DFT results

Crystal & Symmetry & Case & Functional & Calculated band gap [eV] \\
\hline
cesium thallium niobium telluride CsTl$_{2}$NbTe$_{4}$ & I-42m, tetragonal & - & HSE06 & 2.31 \\
C$_{6}$H$_{4}$BrNO & P2$_{1}$, monoclinic & - & DD-RSH-CAM & 4.11 \\
Cd$_{2}$ZnS$_{2}$Se & I4mm, tetragonal & - & HSE06 & 0.61 \\
ordered LiIn$_{0.5}$Ga$_{0.5}$SeTe & C2, monoclinic & - & HSE06 & 2.59 \\
ordered In$_{0.5}$Al$_{0.5}$P$_{0.5}$As$_{0.5}$ & P3m1, trigonal & +1.5% uniaxial strain along [1-100] & M11 & 5.62 \\
intermetallic Zr$_{5}$Tl & Cmmm, orthorhombic & +0.8% biaxial strain in the (010) plane & OFR2 & 0.00 \\
AgTeO$_{3}$ & C2/m, monoclinic & - & PBEsol & 0.00 \\
ordered GeS$_{0.5}$Te$_{1.5}$ & P-3m1, trigonal & - & HSE06 & 0.00 \\
yttrium iridium germanide YIrGe$_{2}$ & Cmcm, orthorhombic & at 9 GPa & HSEsol & 0.00 \\
Pb4CdS3Se2 & I4/mmm & -2.4% uniaxial strain along [001] & PBEsol & 0.20 \\
thallium selenide Tl$_{2}$Se & P-3m1, trigonal & - & PBEsol & 0.00 \\
Ga3Al5P7As & R3m & +0.75% biaxial strain in the (0001) plane & HSE06 & 2.21 \\